DFT results

Formula & Case & Method & Remark & Solute binding energy relative to an interstitial site in bulk Cu, negative if bound [eV] \\
\hline
N at the Σ3 (112)[1-10] symmetric tilt grain boundary in fcc Cu & most stable interstitial site, one solute atom per 0.63 nm² & DFT (r2SCAN) & this method missed its lab check & -0.39 \\